First-principles data

O dangling bond (backed by one Si) with added F near the interface of SiO2 on Si(001), in the amorphous SiO2, 4.0 Å away from interface 1 | HSE (remark: one site in one model; a lower structure may be missing; the passivant doesn't stay bonded at the defect; the defect moves or rebonds away from this site; this method missed its lab check) | ε(-1/-2) − E_VBM, Si: 0.55 eV
V_N–H complex near the Si(001)/Si3N4 interface, in the amorphous Si3N4, 3.7 Å away from interface 1 | r²SCAN (remark: one site in one model; one charge is only metastable; the glass itself may hold the carrier; the passivant doesn't stay bonded at the defect; its depth differs with its charge; the same calculation in HSE06 missed its lab check) | ε(+2/+1) − E_VBM, Si: -0.11 eV | ε(+2/0) − E_VBM, Si: -0.36 eV | ε(+1/0) − E_VBM, Si: -0.62 eV